Formula  Case  Functional  Average net Bader charge of 2 zirconium atoms at a distance of 3.4 Å from the defect centre [e]  Average net Bader charge of 3 zirconium atoms at a distance of 3.5 Å from the defect centre [e]  Q_Zr (Bader, single atom at r = 3.6 Å from the defect centre) [e]  Q_O (Bader, single atom at r = 3.6 Å from the defect centre) [e]  Q_Zr (Bader, single atom at r = 3.9 Å from the defect centre) [e]
monoclinic zirconium oxide  In replacing Zr (InZr), charge -1  r2SCAN meta-GGA  2.66  2.66  2.65  -1.30  2.65